Computed values

Formula & System & Theory & Remark & BE(O 1s) relative to E$_{vac}$ of the surface prior to adsorption (single-line experimental calibration) [eV] & O 1s BE shift from the substrate signal [eV] \\
\hline
hydroxyl-covered anatase TiO$_{2}$(001) with a terminal OH density of 4.7 × 10¹⁴ cm⁻² & O atom (in C2H3O2; bonded to C, and to Ti of the surface) of the adsorbed product of the step OH* + AcOH → OAc* + H2O, 0.78 nm⁻² coverage & PBEsol ΔSCF on r²SCAN+rVV10 geometries & the real surface's full reconstruction is left out; the product may have lower forms & 537.41 & 1.73 \\